[Co(C$_{5}$H$_{7}$O$_{2}$)(OH)(H$_{2}$O)$_{3}$]⁺ in aqueous solution, octahedral, singlet, ligand bound by 2 carbonyl O; ligand, in any protonation state: acetylacetonate; ωB97M-V/SMD//B3LYP-D4 with no outer waters; Wiberg bond order from Co to the ligand's carbonyl O 0.44; Wiberg bond order from Co to hydroxide 0.59; lowest Wiberg bond order from Co to water 0.23; highest Wiberg bond order from Co to water 0.27